Computed values

* monoclinic KHSO5·H2O [#15]: r²SCAN+rVV10 rigid-layer exfoliation energy 50.1 meV Å⁻², bulk interlayer spacing 9.00 Å, closest atomic contact between neighboring layers 1.58 Å
* monoclinic AsP2Sb [#8]: r²SCAN+rVV10 layer thickness between outermost atomic planes 2.56 Å, bulk interlayer spacing 5.61 Å, closest atomic contact between neighboring layers 3.65 Å